Computed values

Formula  Symmetry  Case  Functional  Density of states within about 0.2 eV of the Fermi level [states/eV per atom]
PtSnS3Te  P3m1  +1.6% uniaxial strain along [11-20], other dimensions held  TPSS  0.230